Computed values

[ωB97M-V/SMD//B3LYP-D4] second transition state in the aqueous cleavage of the Si-O bond of Si(OH)3-OH by F⁻, 3 further explicit waters, etchant at 1 mol/L, associative path; at this point: Si-O breaks and 2 H transfers: Si(central)–O(leaving) Wiberg index = 0.28, IAO partial charge of the central Si = 1.93 e, IAO charge on the leaving O = -0.79 e
[ωB97X-D3(BJ)] gaseous GaH(NMe3)⁺, doublet, cation of: hydrido(trimethylamine)gallium: Ga–H distance (center to ligand) = 1.589 Å, interatomic distance d(Ga-N) = 2.057 Å, H–Ga–N angle = 108 degrees
[rev-vdW-DF2] CH₂CN* dissociation to CH₂* + CN* on TaSi₂(101̄2)-Si (remark: the surface itself rearranges): TS bond distance of the cleaving C–C bond = 1.95 Å, absolute value of the transition-state imaginary frequency, frozen slab = 173 cm^-1, Bader charge on the adsorbate in the transition state (net) = -2.18 e, ZPE correction to the forward barrier = -0.06 eV
[harmonic transition-state theory on r2SCAN+rVV10//rev-vdW-DF2] the reaction SiClI3* → SiClI2* + I* on Si-terminated hexagonal MoSi2(10-11) (remark: the same calculation in rev-vdW-DF2 missed its lab check on barriers; the surface itself rearranges; the saddle has no imaginary mode on a rigid slab): log10 of the reverse reaction rate per site in s⁻¹ at unit coverages and 300 °C = -4.5
[CCSD(T)//PBE0-D3(BJ)] gas-phase reaction PH2Et → PH3 + C2H4 (remark: not checked against measurements): reaction enthalpy at 298 K = 96.7 kJ mol⁻¹
[r2SCAN ΔSCF on r2SCAN+rVV10 geometries] (101) surface of α-cristobalite SiO₂ with a single-silanol density of 4.9 nm⁻² (remark: its lab check passed, but had no case like this): binding energy Eb of the 2p3/2 level of interior silicon approximately 4 Å deep (with respect to the vacuum level, aligned to one measured peak) = 108.64 eV, binding energy Eb of the 1s level of interior oxygen approximately 4 Å deep (with respect to the vacuum level, aligned to one measured peak) = 537.97 eV
[RPBE on r2SCAN geometries] an extra Ir atom in amorphous W50Si20N30, relaxed from the largest voids, mean over sites (remark: the same calculation in r2SCAN missed its lab check; a learned potential made the glass; single hops understate the barrier to diffusion): lowest barrier for a single hop = 1.30 eV, solution energy at the transition state of the lowest-barrier hop (bulk Ir reference) = 1.67 eV
[LAK on r2SCAN geometries] In-Ga-Zn oxide (amorphous, 1:1:4 metal atomic ratio), Ga atom (bonded to 4 O; 3.89 Å from the defect) at interstitial H (charge -1; as a hydroxyl; nearest metals Zn at 2.2 Å, Zn at 2.3 Å, In at 2.5 Å, Zn at 2.7 Å and Zn at 2.9 Å) (remark: such values missed their lab check; a learned potential made the glass; metals trap two of the electrons, and in HSE06 such forms are almost never as stable as charge +1; includes a lasting rearrangement of the glass): ⁷¹Ga NMR quadrupolar coupling parameter C_Q = 14.6 MHz
[DFT-LDA] rs-MgO (16-f.u. supercell, 4 Mg replaced with Be), single SQS, (001) film under -2% biaxial strain, space group P1, pseudocubic axes a ≤ b (remark: not checked against measurements): a = 4.031 Å, lattice parameter b = 4.033 Å, c lattice parameter = 4.200 Å, unit-cell volume per formula unit (V/Z) = 17.06 Å3, max(abs(α − 90°), abs(β − 90°), abs(γ − 90°)) = 1.3 degrees
[RPBE] a 2-atom Au cluster on TiN(111), with a full layer of NH in the places of the next N, lowest form found, unreacted with the surface (remark: the same calculation in r2SCAN+rVV10 missed its lab check; an idealized termination): energy released per atom when isolated adatoms aggregate into the cluster (positive if exothermic) = 0.20 eV, E_(N−1) + E1 − EN (adsorbed clusters and isolated adatom) = 0.39 eV, energy per atom relative to the bulk metal = 1.13 eV, binding energy per atom relative to free atoms (positive = bound) = 1.33 eV
[r2SCAN-D4/SMD//B3LYP-D4] Si(OH)₂F–OSiH₃ + H2O (aqueous Si–O cleavage assisted by H₃PO₄, SiO₂ cluster model), 3 added explicit waters, c(etchant) = 1 mol/L, along the associative path (remark: this method missed its lab check): G_rel of the reactant complex (RC) at 25 °C, with the infinitely separated reactants set to zero = 15.1 kJ mol⁻¹, relative Gibbs energy of TS1 (Si-O formation, 25 °C, separated reactants taken as zero) = 47.9 kJ mol⁻¹, ΔG of the first intermediate (adduct) vs. separated reactants at 25 °C = 42.4 kJ mol⁻¹, G_rel of the 2nd TS (H transfer, 25 °C, reference: reactants at infinite separation) = 36.4 kJ mol⁻¹, Gibbs free energy of the second intermediate (adduct) relative to the separated reactants at 25 °C = 39.2 kJ mol⁻¹, Gibbs energy ΔG of transition state 3 (hydrogen transfer step) with respect to infinitely separated reactants at 25 °C = 39.1 kJ mol⁻¹
[RPBE//rev-vdW-DF2] the reaction CH2C* → CHC* + H* on Al-terminated RuAl(100): activation energy (Ea) relative to the adsorbed reactant state = 0.81 eV